hexagonal SrBi (space group P6$_3$/mmc, no. 194) / r²SCAN+rVV10 / daylight through a 10 nm film 54 %